Computed values

At the revTPSS level, Si2Ge3C (Imm2, no. 44) (remark: doubtful: it includes the strain energy of another functional's geometry) shows an energy of mixing from Si5C and Ge5C in the Imm2 structure of 87.38 meV/atom.